crystal; space group; theory; bulk modulus [GPa]
VRh6Sb; P4/mmm; r²SCAN; 246
LiMnO4; Cmcm; r²SCAN; 32